DFT (PBEsol) predicts that O$_6$Sc$_2$SrTi (P-3m1) has a lowest Γ-point phonon frequency excluding acoustic modes (imaginary reported as negative) of -222.9 cm^-1, a mean electronic dielectric constant ε$_∞$ of 5.522 and a long-wavelength index of refraction (isotropic average) of 2.350.
DFT (PBEsol) predicts that N$_3$ScY$_2$ (Immm) has an average volume per atom of 13.3 A^3/atom.
HISS predicts that CrHfN (P4/nmm) has a lowest Γ-point phonon frequency excluding acoustic modes (imaginary reported as negative) of 104.7 cm^-1.
TPSS predicts that SrRu2Si2 (I4/mmm) has a formation energy of -0.62 eV per atom.
DFT (LDA) gives AlMgNi$_2$ (P4/mmm) (uniaxial strain ∥ [110]: +1.5%) a DOS within ~0.2 eV of E$_F$ of 0.525 states/eV per atom, a mean Fermi speed of 5.026 10⁵ m/s, a ΔE vs. the undeformed cell of 0.725 meV atom⁻¹ and a uniaxial stress (tension positive) of 1.881 GPa.
PET-MAD-S 1.6 (machine-learned potential) predicts that MgPd$_6$Sr (P4/mmm) (remark: without LO-TO splitting) has a highest-frequency Γ mode without LO–TO splitting of 260 cm^-1.
hybrid DFT (HSE06) predicts that AlBiCd$_2$O$_6$ (R3) has an average volume per atom of 11.6 A^3/atom.
DFT (r2SCAN) gives ScIr2Ga (Fm-3m) (+2% biaxial strain in the (110) plane, other dimensions held) a DOS within ~0.2 eV of E$_F$ of 0.120 states/eV per atom, a ΔE vs. the undeformed cell of 17.33 meV atom⁻¹ and an average in-plane normal stress (+ tensile, − compressive) of 8.784 GPa.
hybrid DFT (HSE06) predicts that Be$_3$HgS$_2$Te$_2$ (R3m) has a theoretical band gap E$_g$ of 0.00 eV.
DFT (LDA) predicts that δ′-NbN (P63/mmc) (-0.5% biaxial strain in the (11-20) plane) has a DOS within ~0.2 eV of E$_F$ of 0.199 states/eV per atom, a mean Fermi speed of 5.018 10⁵ m/s, a ΔE vs. the undeformed cell of 1.330 meV atom⁻¹ and an average in-plane normal stress (+ tensile, − compressive) of -3.697 GPa.
hybrid DFT (HSE06) gives ZrV2Al2 (P4/mbm) (remark: without LO-TO splitting) a highest-frequency Γ mode without LO–TO splitting of 467 cm^-1.
hybrid DFT (HSE06) gives aluminium monoxycarbide (P-4m2) (+4.5% isotropic strain within the (001) plane) a theoretical direct gap E$_g$,dir of 2.708 eV.
HSE06+D3 predicts that HRhS$_2$ (Pmn2$_1$) (+1% isotropic strain within the (010) plane) has a lowest Γ-point phonon frequency excluding acoustic modes (imaginary reported as negative) of 96.73 cm^-1.
PET-OMat-S (machine-learned potential) predicts that ZnPt2In (Pmm2) has a G$_H$ of 31.25 GPa, a Hill Young's modulus E$_H$ of 87.70 GPa, a Poisson's ratio (Hill) of 0.403, a longitudinal sound speed in the polycrystalline material of 3.666 km s⁻¹, a transverse wave speed c$_T$ in a polycrystalline solid of 1.477 km s⁻¹ and a θ$_D$ from the mean sound velocity of 195.5 K.
hybrid DFT (HSE06) predicts that potassium sulfhydrate (Cmcm) has a theoretical direct gap E$_g$,dir of 4.279 eV.
DFT (PBEsol) gives K2Cd2SnTe4 (C2/m) a G$_H$ of 11.06 GPa, a Hill Young's modulus E$_H$ of 28.25 GPa, a Poisson's ratio (Hill) of 0.277, a longitudinal sound speed in the polycrystalline material of 2.654 km s⁻¹ and a transverse wave speed c$_T$ in a polycrystalline solid of 1.473 km s⁻¹.
hybrid DFT (HSE06) predicts that dititanium carbide (P4$_2$/mnm) (remark: doubtful: it includes the strain energy of another functional's geometry) has a formation energy of -0.78 eV per atom.
PET-OMAD-S (machine-learned potential) predicts that ordered GeTe$_{0.75}$Se$_{0.25}$ (R3m) has a compression modulus of 40 GPa.
DFT (PBEsol) gives CN$_2$Nb$_3$ (I4/mmm) a formation energy of -1.03 eV per atom.
HISS predicts that Pb$_4$SSe$_2$Te (Cmmm) (remark: doubtful) has a directionally averaged hole effective mass (harmonic mean) of 0.125 m0.
DFT (LDA) gives AgAs$_2$Ba$_2$Cu (P-6m2) a DOS within ~0.2 eV of E$_F$ of 0.070 states/eV per atom.
DFT (PBEsol) predicts that La$_4$N$_2$Te$_3$ (C2/c) has a θ$_D$ from the mean sound velocity of 226.8 K.
revTPSS predicts that B$_3$Mo$_2$ (Imm2) (remark: doubtful: it includes the strain energy of another functional's geometry) has a formation energy of -0.45 eV per atom.
r2SCAN+D3(BJ) predicts that ilmenite-type ZnSiO3 (R-3) (at 5 GPa) has a lowest Γ-point phonon frequency excluding acoustic modes (imaginary reported as negative) of 161.0 cm^-1, a mean electronic dielectric constant ε$_∞$ of 3.503, a long-wavelength index of refraction (isotropic average) of 1.871 and an optical anisotropy Δn (n$_e$ − n$_o$) of 0.019. In experiments on ZnSiO3 (amorphous) at ambient pressure, the refractive index is 1.65 (at 589 nm).